the reaction NH3* + Cl* → NH2* + HCl* on Al/Ni-terminated NiAl(110) / r2SCAN+rVV10//rev-vdW-DF2 (remark: the same calculation in rev-vdW-DF2 missed its lab check) / E_act vs. separately adsorbed reactants: 1.60 eV
the gas-phase reaction TiBr3 → TiBr2 + Br / rev-vdW-DF2//PBE0-D3(BJ) (remark: not checked against measurements) / ΔrH(298 K): 398.8 kJ/mol
clean germanium (001) 2×1 surface under an equibiaxial in-plane strain of −1.5%, reaction Si2H6(g) → Si2H5* + H* (dissociative adsorption) at the two atoms of one dimer (bare Ge and bare Ge), 2.48 nm² supercell / HSE06-D3(BJ)//r2SCAN+rVV10 (remark: not checked against measurements) / adsorption energy before reaction, E(adsorbed) − E(separated): -0.76 eV / overall reaction energy, from the separated reactants to the product: -1.94 eV
α-SnO (space group P4/nmm), interstitial Ru / DD-RSH-CAM (remark: a lower state may be missing; this method missed its lab check) / lowest stable charge state: 0.00 e